We ran r²SCAN + T-matrix and Boltzmann transport on Ga incorporated on the Si sublattice in 4H-SiC (4H polytype, hexagonal (h) Si site, charge -1, no free-carrier scattering, averaged over directions) (remark: this method missed its lab check on dopants that give free carriers; the defect's scattering is probably a little low) and found that its lattice thermal conductivity at 300 K (1e17 defects/cm³) is 427 W/(m K), its lattice thermal conductivity at 300 K (1e18 defects/cm³) is 417 W/(m K), its lattice thermal conductivity at 300 K (1e19 defects/cm³) is 353 W/(m K), its lattice thermal conductivity at 300 K (1e20 defects/cm³) is 214 W/(m K) and its lattice thermal conductivity at 300 K (1e21 defects/cm³) is 97.0 W/(m K).